Relaxed structures from a DFT study of BCl3 adsorbed on GaAs(110), with one OH on each top Ga and one H on each top As

They can include metastable forms and reference structures, such as a clean host or a free molecule. Learned potentials proposed many of the starting structures, and made any amorphous part.

A slab (As30BCl3Ga30H24O12), relaxed in r2SCAN+rVV10 with the first 42 atoms held:
100
Lattice="11.9803 0 0 0 11.2952 0 0 0 33" pbc="T T F"
H 0.693 4.458 5.005
H 4.683 4.457 5.003
H 8.671 4.458 5
H 0.688 10.106 5.002
H 4.677 10.106 5
H 8.676 10.107 5.001
O 3.862 4.509 5.504
O 7.853 4.507 5.505
O 11.853 4.505 5.507
O 3.858 10.156 5.505
O 7.857 10.155 5.505
O 11.848 10.156 5.504
H 2.028 2.266 5.864
H 6.022 2.264 5.863
H 10.014 2.266 5.864
H 2.027 7.912 5.863
H 6.022 7.912 5.863
H 10.016 7.911 5.863
Ga 0.007 5.607 6.942
Ga 4 5.609 6.94
Ga 7.993 5.608 6.941
Ga 0.006 11.257 6.94
Ga 3.999 11.257 6.94
Ga 7.994 11.256 6.94
As 2.003 1.36 7.065
As 5.997 1.359 7.064
As 9.991 1.36 7.066
As 2.004 7.007 7.065
As 5.997 7.007 7.065
As 9.991 7.006 7.065
Ga 1.995 2.848 9.015
Ga 5.989 2.847 9.014
Ga 9.982 2.848 9.015
As 0 4.254 8.992
As 3.993 4.253 8.988
As 7.986 4.253 8.988
Ga 1.995 8.495 9.015
Ga 5.989 8.495 9.014
Ga 9.983 8.493 9.014
As -0.001 9.901 8.988
As 3.993 9.901 8.988
As 7.987 9.9 8.988
Ga 0.021 0.016 10.981
Ga 7.969 0.025 10.973
As 2.005 1.433 10.999
As 5.975 1.425 11.004
As 9.987 1.416 10.998
Ga 0.001 5.647 11.004
Ga 7.981 5.646 10.991
Ga 3.995 5.652 10.976
As 1.996 7.059 11.002
As 5.989 7.063 10.996
As 9.983 7.059 10.981
Ga 3.986 11.28 11.012
Ga 9.992 8.59 12.875
Ga 5.957 2.821 13.019
Ga 9.998 2.816 13.004
Ga 2.008 2.871 12.981
As 7.985 4.218 12.992
As 4.001 4.273 12.968
As 11.97 4.259 13.028
Ga 1.987 8.434 13.025
Ga 5.987 8.473 12.993
As 0.038 9.918 12.976
As 3.978 9.865 13.021
As 7.961 9.911 12.95
As 10.009 7.175 14.83
As 9.995 1.29 14.932
As 2.017 1.4 14.919
Ga 8.059 5.765 14.861
As 5.99 1.326 14.966
As 1.997 6.931 15.014
As 5.984 7.003 14.98
Ga 0.062 11.245 15.044
Ga 7.975 11.198 15.017
Ga 4.017 5.542 15.066
Ga 11.886 5.654 15.055
Ga 3.976 11.24 15.052
H 9.998 2.189 16.139
H 2.07 2.27 16.149
H 9.922 8.046 16.051
H 6.008 2.22 16.183
O 4.165 4.107 16.153
H 2.031 7.856 16.196
H 6.072 7.919 16.166
O 7.961 9.912 16.297
O 8.53 4.641 16.387
O 3.75 10.031 16.386
O 0.078 10.086 16.431
O 11.225 4.672 16.478
H 9.487 4.621 16.667
H 0.94 10.075 16.864
H 7.853 4.404 17.078
H 11.866 4.37 17.13
H 8.164 10.235 17.18
H 4.091 10.321 17.238
B 4.285 4.235 17.514
Cl 6.191 3.821 18.081
Cl 3.963 5.99 18.117
Cl 3.249 3.007 18.451

A slab (As30BCl3Ga30H24O12), relaxed in r2SCAN+rVV10 with the first 42 atoms held:
100
Lattice="11.9803 0 0 0 11.2952 0 0 0 33" pbc="T T F"
H 0.693 4.458 5.005
H 4.683 4.457 5.003
H 8.671 4.458 5
H 0.688 10.106 5.002
H 4.677 10.106 5
H 8.676 10.107 5.001
O 3.862 4.509 5.504
O 7.853 4.507 5.505
O 11.853 4.505 5.507
O 3.858 10.156 5.505
O 7.857 10.155 5.505
O 11.848 10.156 5.504
H 2.028 2.266 5.864
H 6.022 2.264 5.863
H 10.014 2.266 5.864
H 2.027 7.912 5.863
H 6.022 7.912 5.863
H 10.016 7.911 5.863
Ga 0.007 5.607 6.942
Ga 4 5.609 6.94
Ga 7.993 5.608 6.941
Ga 0.006 11.257 6.94
Ga 3.999 11.257 6.94
Ga 7.994 11.256 6.94
As 2.003 1.36 7.065
As 5.997 1.359 7.064
As 9.991 1.36 7.066
As 2.004 7.007 7.065
As 5.997 7.007 7.065
As 9.991 7.006 7.065
Ga 1.995 2.848 9.015
Ga 5.989 2.847 9.014
Ga 9.982 2.848 9.015
As 0 4.254 8.992
As 3.993 4.253 8.988
As 7.986 4.253 8.988
Ga 1.995 8.495 9.015
Ga 5.989 8.495 9.014
Ga 9.983 8.493 9.014
As -0.001 9.901 8.988
As 3.993 9.901 8.988
As 7.987 9.9 8.988
Ga -0.001 0.003 10.984
Ga 7.987 0.001 10.991
As 1.998 1.411 10.998
As 5.989 1.417 10.985
As 9.985 1.411 10.996
Ga -0.001 5.634 11.011
Ga 3.975 5.663 10.983
Ga 8.001 5.667 10.975
As 1.986 7.075 10.999
As 5.987 7.062 10.996
As 9.994 7.073 10.997
Ga 3.995 11.293 10.998
Ga 5.981 2.938 12.892
Ga 1.993 2.812 13
Ga 9.976 2.807 13.002
As 11.975 4.224 13.018
As 3.956 4.271 12.979
As 8.015 4.259 12.954
Ga 1.982 8.498 12.99
Ga 6.001 8.456 13.005
Ga 9.993 8.49 12.991
As 4.008 9.883 13.01
As 7.982 9.889 12.993
As 11.977 9.911 12.986
As 6.012 1.52 14.844
As 6.027 6.935 14.933
As 2.011 7.017 14.931
As 10.007 7.002 14.935
Ga 7.917 0.007 14.982
Ga 4.084 0.062 14.961
As 2.002 1.317 14.977
As 9.984 1.314 14.978
Ga 3.995 5.59 15.044
Ga 8.042 5.556 15.019
Ga 0.028 5.601 15.056
Ga 0.002 11.181 15.08
H 5.991 2.388 16.07
H 2.006 7.91 16.141
H 10.013 7.911 16.134
H 2.073 2.237 16.163
H 9.961 2.247 16.157
H 6.04 7.794 16.163
O 8.044 4.312 16.338
H 5.753 10.11 16.313
O 7.346 10.118 16.288
O 3.834 4.354 16.363
O 11.842 9.934 16.373
O 4.731 10.174 16.362
O 11.921 4.457 16.457
H 0.727 4.496 17.012
H 0.555 10.012 17.041
H 8.597 4.553 17.087
H 4.19 4.648 17.207
H 7.494 10.396 17.202
B 4.289 10.004 17.76
Cl 2.626 10.834 17.939
Cl 4.143 8.191 18.149
Cl 5.522 10.811 18.886

A slab (As30BCl3Ga30H24O12), relaxed in r2SCAN+rVV10 with the first 42 atoms held:
100
Lattice="11.9803 0 0 0 11.2952 0 0 0 33" pbc="T T F"
H 0.693 4.458 5.005
H 4.683 4.457 5.003
H 8.671 4.458 5
H 0.688 10.106 5.002
H 4.677 10.106 5
H 8.676 10.107 5.001
O 3.862 4.509 5.504
O 7.853 4.507 5.505
O 11.853 4.505 5.507
O 3.858 10.156 5.505
O 7.857 10.155 5.505
O 11.848 10.156 5.504
H 2.028 2.266 5.864
H 6.022 2.264 5.863
H 10.014 2.266 5.864
H 2.027 7.912 5.863
H 6.022 7.912 5.863
H 10.016 7.911 5.863
Ga 0.007 5.607 6.942
Ga 4 5.609 6.94
Ga 7.993 5.608 6.941
Ga 0.006 11.257 6.94
Ga 3.999 11.257 6.94
Ga 7.994 11.256 6.94
As 2.003 1.36 7.065
As 5.997 1.359 7.064
As 9.991 1.36 7.066
As 2.004 7.007 7.065
As 5.997 7.007 7.065
As 9.991 7.006 7.065
Ga 1.995 2.848 9.015
Ga 5.989 2.847 9.014
Ga 9.982 2.848 9.015
As 0 4.254 8.992
As 3.993 4.253 8.988
As 7.986 4.253 8.988
Ga 1.995 8.495 9.015
Ga 5.989 8.495 9.014
Ga 9.983 8.493 9.014
As -0.001 9.901 8.988
As 3.993 9.901 8.988
As 7.987 9.9 8.988
Ga 4.01 0.017 10.982
Ga 11.962 0.019 10.979
As 1.998 1.414 10.994
As 6 1.428 11.002
As 9.97 1.426 10.996
Ga 3.997 5.644 11
Ga 7.984 5.646 10.988
Ga 0 5.655 10.99
As 2.001 7.064 10.986
As 5.99 7.06 10.998
As 9.98 7.058 10.996
Ga 7.985 11.282 11.005
Ga 2.001 8.589 12.889
Ga 1.986 2.822 12.992
Ga 6.005 2.828 13.011
Ga 9.973 2.848 12.985
As 0.004 4.248 12.987
As 3.989 4.233 13.014
As 7.984 4.259 12.992
Ga 5.99 8.461 13.002
Ga 9.988 8.455 13.001
As 4.026 9.919 12.976
As 7.99 9.87 13.008
As 11.947 9.912 12.965
As 1.981 7.165 14.837
As 2 1.311 14.919
As 9.998 1.364 14.926
As 6.014 1.333 14.956
Ga 0.074 5.652 14.98
Ga 3.914 5.715 14.959
As 5.992 6.976 14.984
As 9.99 6.96 14.976
Ga 4.014 11.229 15.046
Ga 11.979 11.228 15.025
Ga 7.985 5.537 15.083
Ga 8.024 11.229 15.052
H 9.973 2.272 16.126
H 2.036 8.027 16.066
H 1.974 2.166 16.151
H 6.005 2.23 16.163
H 5.941 7.899 16.168
H 10.033 7.889 16.158
O 0.645 4.468 16.287
H 2.25 4.471 16.316
O 8.124 4.286 16.372
O 3.269 4.543 16.368
O 3.921 9.985 16.36
O 8.007 10.036 16.413
O 11.827 10.05 16.398
H 7.435 4.368 17.045
H 8.742 10.16 17.022
H 0.529 10.163 17.067
H 0.494 4.748 17.2
H 4.318 10.273 17.189
B 3.703 4.388 17.771
Cl 5.37 5.205 17.947
Cl 3.828 2.579 18.178
Cl 2.471 5.222 18.878

A slab (As30BCl3Ga30H24O12), relaxed in r2SCAN+rVV10 with the first 42 atoms held:
100
Lattice="11.9803 0 0 0 11.2952 0 0 0 33" pbc="T T F"
H 0.693 4.458 5.005
H 4.683 4.457 5.003
H 8.671 4.458 5
H 0.688 10.106 5.002
H 4.677 10.106 5
H 8.676 10.107 5.001
O 3.862 4.509 5.504
O 7.853 4.507 5.505
O 11.853 4.505 5.507
O 3.858 10.156 5.505
O 7.857 10.155 5.505
O 11.848 10.156 5.504
H 2.028 2.266 5.864
H 6.022 2.264 5.863
H 10.014 2.266 5.864
H 2.027 7.912 5.863
H 6.022 7.912 5.863
H 10.016 7.911 5.863
Ga 0.007 5.607 6.942
Ga 4 5.609 6.94
Ga 7.993 5.608 6.941
Ga 0.006 11.257 6.94
Ga 3.999 11.257 6.94
Ga 7.994 11.256 6.94
As 2.003 1.36 7.065
As 5.997 1.359 7.064
As 9.991 1.36 7.066
As 2.004 7.007 7.065
As 5.997 7.007 7.065
As 9.991 7.006 7.065
Ga 1.995 2.848 9.015
Ga 5.989 2.847 9.014
Ga 9.982 2.848 9.015
As 0 4.254 8.992
As 3.993 4.253 8.988
As 7.986 4.253 8.988
Ga 1.995 8.495 9.015
Ga 5.989 8.495 9.014
Ga 9.983 8.493 9.014
As -0.001 9.901 8.988
As 3.993 9.901 8.988
As 7.987 9.9 8.988
Ga 3.971 0.018 10.979
Ga 8 0.028 10.972
As 1.986 1.432 11
As 5.984 1.418 11.002
As 9.998 1.426 10.997
Ga -0.001 5.647 10.993
Ga 3.994 5.642 11.002
Ga 7.988 5.646 10.99
As 1.997 7.055 11.002
As 5.991 7.06 10.978
As 9.983 7.059 10.997
Ga 0.004 11.28 11.009
Ga 5.989 8.588 12.873
Ga 1.988 2.849 12.996
Ga 5.993 2.814 13.014
Ga 9.995 2.841 12.992
As 4.007 4.246 13.025
As 7.983 4.239 12.991
As 0 4.261 13
Ga 1.993 8.443 13.014
Ga 9.971 8.472 12.99
As -0.001 9.869 13.016
As 3.956 9.904 12.96
As 8.011 9.926 12.956
As 6.025 7.184 14.825
As 2.009 1.349 14.922
As 10.001 1.353 14.938
As 6 1.29 14.953
Ga 4.105 5.73 14.977
Ga 7.926 5.672 14.965
As 2.003 6.952 15.009
As 9.98 6.987 14.962
Ga 3.984 11.207 15.025
Ga 8.026 11.216 15.034
Ga 11.963 5.552 15.085
Ga 0.019 11.241 15.057
H 6.024 8.052 16.048
H 2.034 2.243 16.134
H 10.023 2.266 16.134
H 9.958 7.908 16.149
H 5.994 2.153 16.184
H 2.068 7.878 16.189
O 7.339 4.494 16.27
O 3.779 9.973 16.339
O 11.722 4.374 16.425
O 4.734 4.543 16.385
H 5.759 4.499 16.353
O 8.003 9.984 16.362
O 11.895 10.109 16.466
H 0.728 10.09 16.982
H 0.478 4.378 17.05
H 4.293 10.139 17.134
H 8.634 10.175 17.064
H 7.624 4.637 17.18
B 4.296 4.737 17.784
Cl 2.6 3.971 17.968
Cl 4.189 6.565 18.138
Cl 5.504 3.898 18.892

A slab (As30BCl3Ga30H24O12), relaxed in r2SCAN+rVV10 with the first 42 atoms held:
100
Lattice="11.9803 0 0 0 11.2952 0 0 0 33" pbc="T T F"
H 0.693 4.458 5.005
H 4.683 4.457 5.003
H 8.671 4.458 5
H 0.688 10.106 5.002
H 4.677 10.106 5
H 8.676 10.107 5.001
O 3.862 4.509 5.504
O 7.853 4.507 5.505
O 11.853 4.505 5.507
O 3.858 10.156 5.505
O 7.857 10.155 5.505
O 11.848 10.156 5.504
H 2.028 2.266 5.864
H 6.022 2.264 5.863
H 10.014 2.266 5.864
H 2.027 7.912 5.863
H 6.022 7.912 5.863
H 10.016 7.911 5.863
Ga 0.007 5.607 6.942
Ga 4 5.609 6.94
Ga 7.993 5.608 6.941
Ga 0.006 11.257 6.94
Ga 3.999 11.257 6.94
Ga 7.994 11.256 6.94
As 2.003 1.36 7.065
As 5.997 1.359 7.064
As 9.991 1.36 7.066
As 2.004 7.007 7.065
As 5.997 7.007 7.065
As 9.991 7.006 7.065
Ga 1.995 2.848 9.015
Ga 5.989 2.847 9.014
Ga 9.982 2.848 9.015
As 0 4.254 8.992
As 3.993 4.253 8.988
As 7.986 4.253 8.988
Ga 1.995 8.495 9.015
Ga 5.989 8.495 9.014
Ga 9.983 8.493 9.014
As -0.001 9.901 8.988
As 3.993 9.901 8.988
As 7.987 9.9 8.988
Ga 3.992 0 10.985
As 1.99 1.397 10.97
As 5.996 1.396 10.98
As 9.984 1.398 11
Ga 3.997 5.697 10.954
Ga 8.004 5.651 10.998
Ga 11.943 5.671 10.98
As 1.979 7.073 10.994
As 6.006 7.08 10.989
As 9.974 7.105 11.04
Ga 8.001 11.275 11.008
Ga 11.971 11.268 11.019
Ga 1.994 2.944 12.84
Ga 5.956 2.879 12.909
As 11.933 4.232 12.937
As 3.996 4.305 12.928
Ga 9.964 2.777 13.014
As 7.985 4.22 12.98
Ga 2.021 8.452 13.015
Ga 6.005 8.516 12.968
As 3.992 9.903 12.994
As 8.009 9.901 13.042
Ga 9.971 8.433 13.132
As 0.008 9.856 13.06
As 2.031 1.557 14.805
Ga 0.115 0.105 14.949
Ga 3.958 0.079 14.946
As 5.949 1.454 14.878
As 1.993 6.9 14.918
As 6.01 7.02 14.874
As 9.945 1.289 15.029
Ga 11.94 5.497 15.011
Ga 4.048 5.588 15.02
Ga 7.975 5.553 15.027
As 9.981 6.933 15.094
Ga 7.835 11.24 15.099
H 2.002 2.441 16.019
H 5.944 2.345 16.085
H 2.015 7.793 16.129
H 6.012 7.925 16.076
H 10.025 2.271 16.168
O 0.01 4.182 16.263
O 7.66 4.337 16.349
O 4.161 4.456 16.426
O 3.444 10.337 16.397
O 7.072 10.314 16.461
O 0.908 10.487 16.528
H 1.929 10.363 16.585
H 5.081 4.402 16.717
Cl 10.086 9.623 16.967
H 7.679 9.748 16.951
H 0.418 9.771 16.96
H 4.132 10.144 17.042
B 10.035 7.751 17.05
H 11.977 4.552 17.152
H 7.952 4.686 17.199
Cl 11.571 7.178 17.914
Cl 8.523 7.233 17.968

A slab (As30BCl3Ga30H24O12), relaxed in r2SCAN+rVV10 with the first 42 atoms held:
100
Lattice="11.9803 0 0 0 11.2952 0 0 0 33" pbc="T T F"
H 0.693 4.458 5.005
H 4.683 4.457 5.003
H 8.671 4.458 5
H 0.688 10.106 5.002
H 4.677 10.106 5
H 8.676 10.107 5.001
O 3.862 4.509 5.504
O 7.853 4.507 5.505
O 11.853 4.505 5.507
O 3.858 10.156 5.505
O 7.857 10.155 5.505
O 11.848 10.156 5.504
H 2.028 2.266 5.864
H 6.022 2.264 5.863
H 10.014 2.266 5.864
H 2.027 7.912 5.863
H 6.022 7.912 5.863
H 10.016 7.911 5.863
Ga 0.007 5.607 6.942
Ga 4 5.609 6.94
Ga 7.993 5.608 6.941
Ga 0.006 11.257 6.94
Ga 3.999 11.257 6.94
Ga 7.994 11.256 6.94
As 2.003 1.36 7.065
As 5.997 1.359 7.064
As 9.991 1.36 7.066
As 2.004 7.007 7.065
As 5.997 7.007 7.065
As 9.991 7.006 7.065
Ga 1.995 2.848 9.015
Ga 5.989 2.847 9.014
Ga 9.982 2.848 9.015
As 0 4.254 8.992
As 3.993 4.253 8.988
As 7.986 4.253 8.988
Ga 1.995 8.495 9.015
Ga 5.989 8.495 9.014
Ga 9.983 8.493 9.014
As -0.001 9.901 8.988
As 3.993 9.901 8.988
As 7.987 9.9 8.988
Ga 3.996 0.004 10.989
Ga 11.977 0 10.994
As 1.996 1.412 10.996
As 5.992 1.413 11.001
As 9.979 1.412 10.981
Ga 3.996 5.637 11.005
Ga 0.008 5.67 10.979
Ga 7.974 5.661 10.983
As 2.007 7.072 10.995
As 5.982 7.072 10.997
As 9.981 7.066 10.998
Ga 7.985 11.288 10.997
Ga 9.984 2.903 12.907
Ga 1.984 2.841 12.977
Ga 5.996 2.811 13.008
As 3.997 4.228 13.011
As 0.009 4.271 12.965
As 7.966 4.256 12.972
Ga 1.987 8.504 12.977
Ga 5.99 8.479 12.997
Ga 9.986 8.472 13.001
As 3.997 9.894 12.992
As 7.992 9.888 13.007
As 11.97 9.906 13.007
As 1.989 1.356 14.942
As 10.008 1.476 14.855
As 1.996 7.005 14.901
As 5.998 6.984 14.939
As 9.995 6.963 14.944
Ga 11.932 0 15.032
As 6.028 1.315 14.982
Ga 0.028 5.578 15.037
Ga 3.99 5.597 15.047
Ga 7.992 5.566 15.033
Ga 3.991 11.269 15.01
Ga 8.094 11.292 15.014
H 2.042 2.261 16.142
H 9.993 2.362 16.068
H 1.988 7.89 16.116
H 6.01 7.884 16.145
H 6.018 2.225 16.178
H 9.997 7.86 16.15
O 7.894 4.323 16.349
O 0.048 4.427 16.433
O 3.772 4.441 16.43
O 11.505 10.208 16.435
O 8.4 10.207 16.463
H 9.35 10.186 16.666
Cl 3.841 9.951 16.756
H 0.889 4.459 16.903
H 4.417 4.555 17.135
H 0.188 10.162 17.13
H 8.298 4.598 17.177
H 7.49 10.492 17.73
O 6.847 10.765 18.451
Cl 6.648 8.064 18.801
B 6.258 9.784 19.109
Cl 5.074 10.129 20.364

A slab (As30BCl3Ga30H24O12), relaxed in r2SCAN+rVV10 with the first 42 atoms held:
100
Lattice="11.9803 0 0 0 11.2952 0 0 0 33" pbc="T T F"
H 0.693 4.458 5.005
H 4.683 4.457 5.003
H 8.671 4.458 5
H 0.688 10.106 5.002
H 4.677 10.106 5
H 8.676 10.107 5.001
O 3.862 4.509 5.504
O 7.853 4.507 5.505
O 11.853 4.505 5.507
O 3.858 10.156 5.505
O 7.857 10.155 5.505
O 11.848 10.156 5.504
H 2.028 2.266 5.864
H 6.022 2.264 5.863
H 10.014 2.266 5.864
H 2.027 7.912 5.863
H 6.022 7.912 5.863
H 10.016 7.911 5.863
Ga 0.007 5.607 6.942
Ga 4 5.609 6.94
Ga 7.993 5.608 6.941
Ga 0.006 11.257 6.94
Ga 3.999 11.257 6.94
Ga 7.994 11.256 6.94
As 2.003 1.36 7.065
As 5.997 1.359 7.064
As 9.991 1.36 7.066
As 2.004 7.007 7.065
As 5.997 7.007 7.065
As 9.991 7.006 7.065
Ga 1.995 2.848 9.015
Ga 5.989 2.847 9.014
Ga 9.982 2.848 9.015
As 0 4.254 8.992
As 3.993 4.253 8.988
As 7.986 4.253 8.988
Ga 1.995 8.495 9.015
Ga 5.989 8.495 9.014
Ga 9.983 8.493 9.014
As -0.001 9.901 8.988
As 3.993 9.901 8.988
As 7.987 9.9 8.988
Ga 4.003 0.01 10.988
Ga 11.967 0.015 10.983
As 1.997 1.416 10.995
As 5.997 1.419 10.988
As 9.974 1.421 10.997
Ga 7.99 5.644 10.996
Ga 11.974 5.648 10.997
Ga 3.995 5.652 10.993
As 1.994 7.065 10.987
As 5.992 7.06 10.998
As 9.984 7.062 10.994
Ga 7.988 11.285 10.999
Ga 1.984 8.553 12.921
Ga 9.972 2.823 13
Ga 1.988 2.867 12.961
Ga 5.998 2.854 12.961
As 11.962 4.25 13.003
As 3.993 4.258 13.003
As 7.993 4.255 13.005
Ga 5.999 8.451 13.009
Ga 10.002 8.463 12.994
As 4.015 9.897 12.987
As 7.995 9.86 12.99
As 11.961 9.926 12.986
As 1.964 7.093 14.848
As 6.013 1.339 14.884
As 1.991 1.388 14.907
Ga 3.983 0.002 14.99
As 9.978 1.324 14.952
Ga 0.037 5.629 15.034
Ga 3.92 5.683 15.003
As 5.995 6.963 14.981
As 9.99 6.99 14.964
Ga 7.989 11.19 15.031
Ga 8.006 5.564 15.091
Ga 0.022 11.242 15.061
H 9.915 2.239 16.147
H 2.022 2.272 16.122
H 6.023 2.265 16.066
H 9.999 7.922 16.145
H 1.964 7.959 16.074
H 5.995 7.899 16.158
O 7.913 9.945 16.339
O 0.066 10.08 16.444
O 8.223 4.406 16.453
O 0.486 4.579 16.456
O 3.703 4.649 16.512
H 2.777 4.58 16.787
Cl 3.89 10.01 16.765
H 7.44 4.299 17.013
H 0.874 10.166 16.962
H 11.739 4.394 17.059
H 7.759 10.311 17.216
H 4.829 4.202 17.407
O 5.685 3.858 17.85
B 5.555 2.703 18.493
Cl 3.98 1.949 18.763
Cl 7 1.857 19.054

A slab (As30BCl3Ga30H24O12), relaxed in r2SCAN+rVV10 with the first 42 atoms held:
100
Lattice="11.9803 0 0 0 11.2952 0 0 0 33" pbc="T T F"
H 0.693 4.458 5.005
H 4.683 4.457 5.003
H 8.671 4.458 5
H 0.688 10.106 5.002
H 4.677 10.106 5
H 8.676 10.107 5.001
O 3.862 4.509 5.504
O 7.853 4.507 5.505
O 11.853 4.505 5.507
O 3.858 10.156 5.505
O 7.857 10.155 5.505
O 11.848 10.156 5.504
H 2.028 2.266 5.864
H 6.022 2.264 5.863
H 10.014 2.266 5.864
H 2.027 7.912 5.863
H 6.022 7.912 5.863
H 10.016 7.911 5.863
Ga 0.007 5.607 6.942
Ga 4 5.609 6.94
Ga 7.993 5.608 6.941
Ga 0.006 11.257 6.94
Ga 3.999 11.257 6.94
Ga 7.994 11.256 6.94
As 2.003 1.36 7.065
As 5.997 1.359 7.064
As 9.991 1.36 7.066
As 2.004 7.007 7.065
As 5.997 7.007 7.065
As 9.991 7.006 7.065
Ga 1.995 2.848 9.015
Ga 5.989 2.847 9.014
Ga 9.982 2.848 9.015
As 0 4.254 8.992
As 3.993 4.253 8.988
As 7.986 4.253 8.988
Ga 1.995 8.495 9.015
Ga 5.989 8.495 9.014
Ga 9.983 8.493 9.014
As -0.001 9.901 8.988
As 3.993 9.901 8.988
As 7.987 9.9 8.988
Ga 4.008 0.011 10.988
Ga 11.97 0.02 10.978
As 2 1.419 10.995
As 5.997 1.426 10.999
As 9.973 1.42 10.995
Ga 3.998 5.648 10.994
Ga 7.989 5.646 10.992
Ga 11.975 5.649 10.996
As 1.997 7.062 10.985
As 5.992 7.059 10.997
As 9.985 7.062 10.994
Ga 7.983 11.286 10.998
Ga 1.988 8.56 12.908
Ga 5.995 2.846 12.992
Ga 9.982 2.818 13
Ga 1.994 2.871 12.962
As 7.996 4.241 12.991
As 3.999 4.263 13.009
As 11.965 4.253 13.004
Ga 5.993 8.434 13.018
Ga 10.002 8.478 12.983
As 4.021 9.895 12.985
As 7.985 9.855 12.984
As 11.965 9.93 12.976
As 1.976 7.113 14.839
As 6.023 1.345 14.929
As 9.985 1.31 14.943
As 2.003 1.38 14.897
Ga 4.002 0.001 14.986
Ga 8.023 5.565 15.04
Ga 0.05 5.657 15.018
Ga 3.905 5.665 15.029
As 5.991 6.944 14.994
As 9.996 7.012 14.957
Ga 7.987 11.182 15.024
Ga 0.034 11.237 15.055
H 9.921 2.225 16.137
H 2.036 2.26 16.116
H 9.994 7.948 16.135
H 1.961 7.979 16.065
H 5.993 2.21 16.159
H 6.015 7.891 16.16
O 8.21 4.295 16.325
O 7.949 9.914 16.314
O 0.07 10.084 16.445
O 0.534 4.637 16.456
O 3.531 4.596 16.474
H 2.579 4.595 16.674
Cl 3.881 10.037 16.782
H 0.889 10.153 16.947
H 11.79 4.298 16.989
H 8.256 4.664 17.213
H 7.848 10.26 17.206
H 4.457 3.843 17.406
O 5.122 3.278 17.93
B 6.087 3.921 18.558
Cl 6.174 5.702 18.631
Cl 7.365 3.017 19.38

A slab (As30Ga30H24O12), relaxed in r2SCAN+rVV10 with the first 42 atoms held:
96
Lattice="11.9803 0 0 0 11.2952 0 0 0 29" pbc="T T F"
H 0.693 4.458 5.005
H 4.683 4.457 5.003
H 8.671 4.458 5
H 0.688 10.106 5.002
H 4.677 10.106 5
H 8.676 10.107 5.001
O 3.862 4.509 5.504
O 7.853 4.507 5.505
O 11.853 4.505 5.507
O 3.858 10.156 5.505
O 7.857 10.155 5.505
O 11.848 10.156 5.504
H 2.028 2.266 5.864
H 6.022 2.264 5.863
H 10.014 2.266 5.864
H 2.027 7.912 5.863
H 6.022 7.912 5.863
H 10.016 7.911 5.863
Ga 0.007 5.607 6.942
Ga 4 5.609 6.94
Ga 7.993 5.608 6.941
Ga 0.006 11.257 6.94
Ga 3.999 11.257 6.94
Ga 7.994 11.256 6.94
As 2.003 1.36 7.065
As 5.997 1.359 7.064
As 9.991 1.36 7.066
As 2.004 7.007 7.065
As 5.997 7.007 7.065
As 9.991 7.006 7.065
Ga 1.995 2.848 9.015
Ga 5.989 2.847 9.014
Ga 9.982 2.848 9.015
As 0 4.254 8.992
As 3.993 4.253 8.988
As 7.986 4.253 8.988
Ga 1.995 8.495 9.015
Ga 5.989 8.495 9.014
Ga 9.983 8.493 9.014
As -0.001 9.901 8.988
As 3.993 9.901 8.988
As 7.987 9.9 8.988
Ga 0.019 0.026 10.973
Ga 7.95 0.026 10.971
As 2.013 1.428 10.989
As 5.974 1.441 11.016
As 9.979 1.41 10.992
Ga 4.001 5.638 10.995
Ga 7.983 5.634 10.999
Ga -0.001 5.662 10.992
As 2.006 7.061 11.007
As 5.992 7.053 10.993
As 9.974 7.068 10.989
Ga 4.005 11.282 11.007
Ga 9.968 8.642 12.855
Ga 9.998 2.796 13.007
Ga 2.015 2.861 12.969
As 4.03 4.228 12.985
As 7.972 4.175 12.983
As 11.971 4.243 12.994
Ga 2.007 8.484 12.998
Ga 5.985 8.483 12.969
As 0.036 9.931 12.969
As 3.999 9.902 13.033
As 7.932 9.949 12.972
Ga 5.966 2.701 13.139
Ga 8.065 5.743 14.812
As 9.984 7.204 14.795
As 9.949 1.253 14.924
As 2.039 1.365 14.882
Ga 7.785 0.002 15.025
Ga 11.874 5.697 14.953
As 1.984 6.967 14.972
As 5.969 6.965 14.953
Ga 0.046 11.256 15.037
Ga 4.139 0.042 15.052
Ga 3.956 5.517 15.055
As 5.982 1.597 15.302
H 9.914 8.042 16.041
H 9.976 2.175 16.118
H 2.03 2.297 16.072
H 6.088 7.894 16.132
H 1.987 7.867 16.176
O 7.848 9.966 16.286
O 8.672 4.637 16.39
O 11.206 4.736 16.425
O 3.775 10.133 16.388
H 4.447 3.709 16.456
O 3.863 4.476 16.532
H 9.718 4.639 16.471
O 0.137 10.154 16.475
H 11.708 3.953 16.673
H 1.05 10.101 16.782
H 4.434 10.166 17.087
H 8.083 10.296 17.158
H 8.289 4.83 17.252
